First-principles data

Sr2InO3Cl (space group P4/nmm) by r2SCAN (remark: without LO-TO splitting) => highest zone-center phonon frequency 627 cm-1
trigonal RhSrLiF₆ (space group P312) by HISS (remark: without LO-TO splitting) => highest zone-center phonon frequency 576 cm-1
tetragonal ZnPdLaGe₂ (space group I-4m2), biaxially strained by +2% in the (110) plane, cell otherwise fixed by r2SCAN (remark: without LO-TO splitting) => highest zone-center phonon frequency 207 cm-1
monoclinic Al₆ZnCa₂ (space group C2/m) by PBEsol (remark: without LO-TO splitting) => highest zone-center phonon frequency 346 cm-1
BaAg2Br8 (space group I422) by PBEsol (remark: without LO-TO splitting) => highest zone-center phonon frequency 215 cm-1
Ni2AuCu3 (space group P4/mmm) by HSE06 (remark: without LO-TO splitting) => highest zone-center phonon frequency 250 cm-1
tetragonal chromium phosphide (space group I4₁md) by HSEsol (remark: without LO-TO splitting) => highest zone-center phonon frequency 483 cm-1
tetragonal Ga₂RuCa (space group P4/mmm) by SOGGA11 (remark: without LO-TO splitting) => highest zone-center phonon frequency 223 cm-1
tetragonal PtNb (space group P4/mmm), keeping the NbRh lattice by PET-OMat-S (machine-learned potential) (remark: without LO-TO splitting) => highest zone-center phonon frequency 211 cm-1
orthorhombic InZnZr₂ (space group Pmmm) by HSE06 (remark: without LO-TO splitting) => highest zone-center phonon frequency 208 cm-1
monoclinic GaAlSc₆Si₄ (space group C2/m), -1.6% isotropic strain within the (001) plane by r2SCAN (remark: without LO-TO splitting) => highest zone-center phonon frequency 408 cm-1
Sr2Au3Ge (space group R-3m), +1.5% biaxial strain in the (0001) plane by MACE-MPA-0 (machine-learned potential) (remark: without LO-TO splitting) => highest zone-center phonon frequency 123 cm-1
tetragonal Al₃N₂As (space group I-4m2) by PET-MAD-S 1.6 (machine-learned potential) (remark: without LO-TO splitting) => highest zone-center phonon frequency 644 cm-1
trigonal Sn₂TaTi₃ (space group P-3m1) by PET-MAD-S 1.6 (machine-learned potential) (remark: without LO-TO splitting) => highest zone-center phonon frequency 278 cm-1
rhombohedral Zn₂BeMgTe₄ (space group R3m), biaxially strained by -2.4% in the (10-10) plane, cell otherwise fixed by PBEsol (remark: without LO-TO splitting) => highest zone-center phonon frequency 491 cm-1
Mg6SeTe5 (space group R3), +3% biaxial strain in the (10-10) plane, other dimensions held by PET-OMat-S (machine-learned potential) (remark: without LO-TO splitting) => highest zone-center phonon frequency 247 cm-1